Simulation summary

Crystal	Symmetry	System	Method	Remark	Result
PtSn$_2$O$_6$	P4$_2$/mnm, tetragonal	-	DD-r2SCANH with spin-orbit coupling	-	excess of the smallest direct bandgap over the fundamental bandgap at the DD-r2SCANH level 0.00 eV
K$_8$ZnTe$_2$Se$_4$	I$\bar{4}$, tetragonal	-	r2SCAN with independent particles and HSE06's gap, where absorption reaches 1 per μm	by direct transitions alone, 1.07 eV above the indirect gap	photon energy at which the absorption coefficient reaches 1 μm⁻¹ 1.94 eV
scandium monoxide (ScO)	P6$_3$/mmc, hexagonal	-	r2SCAN	-	theoretical density 4.58 g cm⁻³; cohesive energy per atom 6.57 eV per atom; electronic density of states at the Fermi level N(E$_F$) 0.299 per eV per atom
Zr$_5$Sn$_3$B	P6$_3$/mcm, hexagonal	spin-orbit: if heavy	the Boltzmann equation for a metal (r2SCAN, scaled by Ziman's formula, with PBEsol's spin-orbit correction)	-	electrical resistivity due to phonon scattering at 77 K in the Ziman approximation, using r2SCAN with any correction for spin-orbit interaction 9.60 uOhm cm
Ag3PO4	P-43n	(110) surface, another cut	r2SCAN	may be polar	γ$_{surf}$ 0.65 J/m2
tungsten diselenide (WSe$_2$)	P$\bar{6}$m2, hexagonal	carriers: electrons	a thermal average over PBEsol's bands (fitted to HSE06's, with spin-orbit coupling)	-	HSE06 conductivity effective mass of electrons 0.488 m_0
Ti$_3$V$_2$O$_9$	C2/c, monoclinic	-	r2SCAN+U, quasi-harmonic to first order	-	orientation-averaged CLTE at room temperature calculated with r²SCAN+U 6.6 ×10⁻⁶ K⁻¹; average linear CTE (300–1000 K, r2SCAN+U) 8.1 ×10⁻⁶ K⁻¹; r2SCAN+U Grüneisen parameter γ at room temperature 1.43; thermal pressure coefficient (∂P/∂T)_V at room temperature (r2SCAN+U) 4.24 MPa/K
Zr3NiAl2N	Fd-3m	-	PBEsol	-	shear modulus G 110 GPa; tensile modulus 269 GPa
MgNiO2	R-3m	temperature: 300	r2SCAN+U	-	four-phonon scattering fraction for heat-carrying modes at room temperature from the Boltzmann transport equation with r2SCAN+U 6.0 %; MFP above which phonons contribute half of κ$_L$ at room temperature from the Boltzmann transport equation with r²SCAN+U 43.9 nm
SbOF	P21/c	-	r2SCAN+D4	-	shear modulus G 13 GPa; tensile modulus 34 GPa
As2O2S	P1	-	r2SCAN+rVV10	-	compression modulus 18 GPa
Zn2Ti3O8	P31c	-	r2SCANh	-	magnetization M 0.00 μB/atom